{"compound": "beta-Ga₂O₃", "system": "vanadium incorporated on the Ga sublattice, net charge +1, electron spin 1/2, host Ga site with 6 bonds to O averaging 2.00 Å, symmetry close to Cs", "method": "HSE", "spin population summed over all Ga atoms [electrons]": 0.02, "spin population summed over all O atoms [electrons]": -0.01, "spin population summed over all V atoms [electrons]": 0.99}